DFT results

Crystal & System & Method & Remark & Result \\
\hline
isolated system of one neutral iron atom and one neutral iodine atom & lowest state found, referenced to the free atoms & scalar-relativistic PBE0 & not checked against measurements & potential energy of interaction with the atoms 1.3 Å apart 43.92 eV; potential energy of interaction with the atoms 1.4 Å apart 27.82 eV; potential energy of interaction with the atoms 1.5 Å apart 17.26 eV; potential energy of interaction with the atoms 1.6 Å apart 10.26 eV; potential energy of interaction with the atoms 1.8 Å apart 2.457 eV; potential energy of interaction with the atoms 2 Å apart -0.930 eV \\
isolated system of one neutral sodium atom and one neutral niobium atom & lowest state found, referenced to the free atoms & scalar-relativistic CCSD(T) & not checked against measurements & potential energy of interaction with the atoms 0.25 Å apart 5301.7 eV; potential energy of interaction with the atoms 0.3 Å apart 3452.6 eV; potential energy of interaction with the atoms 0.35 Å apart 2358.8 eV; potential energy of interaction with the atoms 0.4 Å apart 1682.9 eV; potential energy of interaction with the atoms 0.45 Å apart 1240.0 eV; potential energy of interaction with the atoms 0.5 Å apart 924.2 eV \\
isolated system of one neutral phosphorus atom and one neutral osmium atom & lowest state found, referenced to the free atoms & scalar-relativistic ωB97M-V & not checked against measurements; lacks spin-orbit coupling, which matters here & potential energy of interaction with the atoms 1.5 Å apart 7.008 eV; potential energy of interaction with the atoms 1.6 Å apart 1.985 eV; potential energy of interaction with the atoms 1.8 Å apart -2.691 eV; potential energy of interaction with the atoms 2 Å apart -3.579 eV \\
isolated system of one neutral titanium atom and one neutral vanadium atom & lowest state found, referenced to the free atoms & scalar-relativistic MP2 & not checked against measurements; far from CCSD(T), as second order isn't enough & potential energy of interaction with the atoms 1.1 Å apart 29.71 eV; potential energy of interaction with the atoms 1.2 Å apart 14.02 eV; potential energy of interaction with the atoms 1.3 Å apart 5.644 eV; potential energy of interaction with the atoms 1.4 Å apart -1.449 eV \\
isolated system of one neutral technetium atom and one neutral tantalum atom & lowest state found, referenced to the free atoms & scalar-relativistic Hartree-Fock & not checked against measurements & potential energy of interaction with the atoms 0.8 Å apart 617.1 eV; potential energy of interaction with the atoms 0.9 Å apart 363.5 eV; potential energy of interaction with the atoms 1 Å apart 216.2 eV \\
isolated system of one neutral scandium atom and one neutral lanthanum atom & lowest state found, referenced to the free atoms & scalar-relativistic MP2 & not checked against measurements; less sure, as one determinant describes the pair poorly & potential energy of interaction with the atoms 1.3 Å apart 51.39 eV; potential energy of interaction with the atoms 1.5 Å apart 23.12 eV \\
isolated system of one neutral technetium atom and one neutral hafnium atom & lowest state found, referenced to the free atoms & scalar-relativistic PBE0 & not checked against measurements; lacks spin-orbit coupling, which matters here & potential energy of interaction with the atoms 1.1 Å apart 122.3 eV; potential energy of interaction with the atoms 1.2 Å apart 71.85 eV; potential energy of interaction with the atoms 1.3 Å apart 41.04 eV; potential energy of interaction with the atoms 1.4 Å apart 22.12 eV; potential energy of interaction with the atoms 1.5 Å apart 10.65 eV; potential energy of interaction with the atoms 1.6 Å apart 3.907 eV \\
isolated system of one neutral bromine atom and one neutral iodine atom & lowest state found, referenced to the free atoms & scalar-relativistic r2SCAN & not checked against measurements & potential energy of interaction with the atoms 2.2 Å apart -1.453 eV; potential energy of interaction with the atoms 2.4 Å apart -2.172 eV \\
an isolated pair of neutral Zn atoms & lowest electronic state found, relative to the separate atoms & scalar-relativistic PBE0 & not checked against measurements & potential energy of interaction with the atoms 0.6 Å apart 773.5 eV; potential energy of interaction with the atoms 0.7 Å apart 455.2 eV; potential energy of interaction with the atoms 0.8 Å apart 271.8 eV; potential energy of interaction with the atoms 0.9 Å apart 167.3 eV; potential energy of interaction with the atoms 1 Å apart 102.6 eV; potential energy of interaction with the atoms 1.1 Å apart 63.30 eV \\
isolated system of one neutral krypton atom and one neutral niobium atom & lowest state found, referenced to the free atoms & scalar-relativistic Hartree-Fock & not checked against measurements & potential energy of interaction with the atoms 1.3 Å apart 64.39 eV; potential energy of interaction with the atoms 1.4 Å apart 44.82 eV; potential energy of interaction with the atoms 1.5 Å apart 31.44 eV; potential energy of interaction with the atoms 1.6 Å apart 22.11 eV; potential energy of interaction with the atoms 1.8 Å apart 10.91 eV; potential energy of interaction with the atoms 2 Å apart 5.312 eV \\
isolated system of one neutral helium atom and one neutral rhenium atom & lowest state found, referenced to the free atoms & scalar-relativistic CCSD(T) & not checked against measurements; lacks spin-orbit coupling, which matters here & potential energy of interaction with the atoms 2 Å apart 0.982 eV; potential energy of interaction with the atoms 2.2 Å apart 0.628 eV; potential energy of interaction with the atoms 2.4 Å apart 0.392 eV; potential energy of interaction with the atoms 2.6 Å apart 0.237 eV; potential energy of interaction with the atoms 2.8 Å apart 0.138 eV; potential energy of interaction with the atoms 3 Å apart 0.077 eV \\
an isolated pair of neutral Fe and Ag atoms & lowest electronic state found, relative to the separate atoms & scalar-relativistic ωB97M-V & not checked against measurements & potential energy of interaction with the atoms 0.7 Å apart 569.6 eV; potential energy of interaction with the atoms 0.8 Å apart 332.8 eV; potential energy of interaction with the atoms 0.9 Å apart 204.2 eV; potential energy of interaction with the atoms 1 Å apart 129.5 eV; potential energy of interaction with the atoms 1.1 Å apart 83.88 eV; potential energy of interaction with the atoms 1.2 Å apart 54.53 eV \\